Crystal; Space group; Theory; Remark; Energy difference ΔE with respect to the I4̄2d phase [meV/atom]
ZnGeAs2; P-4m2; r2SCAN+D3(BJ); doubtful: it includes the strain energy of another functional's geometry; 27.11